Simulation summary

Crystal; Space group; Case; Theory; Remark; Result
cubic diamond (C); -; gallium at a substitutional site (Ga_C), net magnetization 2 μB (q = +1), 1 μB (q = 0); HSE06; "the carrier changes its orbital on the way; such barriers missed their lab check, and real ones can be far lower"; "classical capture barrier from the configuration-coordinate curves (hole capture at charge 0) 0.01 eV; Marcus capture barrier (hole capture at charge 0) 0.02 eV"
monoclinic ZrO2; -; oxygen-site tellurium (Te_O), O site type: 4 × Zr at mean 2.21 Å, spin polarization 0 μB at q = +6 and 1 μB at q = +5; HISS; "it has rearranged away from the named sites; one charge is never the lowest (negative U); an unsure charge correction; one vibration describes it poorly; the host also self-traps holes; such barriers missed their lab check, and real ones can be far lower"; "classical capture barrier from the configuration-coordinate curves (hole capture at charge +5) 0.03 eV; Marcus capture barrier (hole capture at charge +5) 0.00 eV"
wurtzite GaN; P6_3mc, #186; tin–vacancy complex (Sn_Ga–V_Ga), net magnetization 1 μB (q = -1), 0 μB (q = -2); DD-r2SCAN; "from an extrapolated curve; such barriers missed their lab check, and real ones can be far lower"; classical capture barrier from the configuration-coordinate curves (hole capture at charge -2) 1.38 eV
β-Si3N4; -; silicon-site magnesium (Mg_Si), net magnetization 2 μB (q = 0), 1 μB (q = -1); HISS; "from an extrapolated curve; such barriers missed their lab check, and real ones can be far lower"; "classical capture barrier from the configuration-coordinate curves (hole capture at charge -1) 0.00 eV; Marcus capture barrier (hole capture at charge -1) 0.00 eV"
diamond cubic Si; Fd-3m; Ga on Si's site next to interstitial C, net spin 0 μB at charge +1 and 1 μB at charge 0, in a metastable form at charge 0; HSE06; "it has rearranged away from the named sites; one vibration describes it poorly; from an extrapolated curve; such barriers missed their lab check, and real ones can be far lower"; "classical capture barrier from the configuration-coordinate curves (electron capture at charge +1) 0.02 eV; Marcus capture barrier (electron capture at charge +1) 0.02 eV"
alpha-quartz SiO2; P3_221, #154; arsenic–vacancy complex (As_Si–V_O), spin state with total moment 0 μB for defect charge +1 and 1 μB for defect charge 0, metastable form of the defect at charge 0; HISS; "one vibration describes it poorly; from an extrapolated curve; such barriers missed their lab check, and real ones can be far lower"; "classical capture barrier from the configuration-coordinate curves (electron capture at charge +1) 0.12 eV; Marcus capture barrier (electron capture at charge +1) 0.02 eV"
A-La2O3; -; lanthanum-site manganese (Mn_La), net magnetization 4 μB (q = 0), 5 μB (q = -1); HISS; "a lower electronic state was found; the carrier changes its orbital on the way; one vibration describes it poorly; such barriers missed their lab check, and real ones can be far lower"; "classical capture barrier from the configuration-coordinate curves (electron capture at charge 0) 0.09 eV; Marcus capture barrier (electron capture at charge 0) 0.09 eV"
monoclinic HfO2; -; fluorine–vacancy complex (F_O–V_O), at O sites with 4 Hf neighbors (average 2.20 Å) and 3 Hf neighbors (average 2.08 Å), spin moment 0 μB in the -1 charge state and 1 μB in the -2 charge state; HISS; "a lower electronic state was found; such barriers missed their lab check, and real ones can be far lower"; classical capture barrier from the configuration-coordinate curves (electron capture at charge -1) 0.12 eV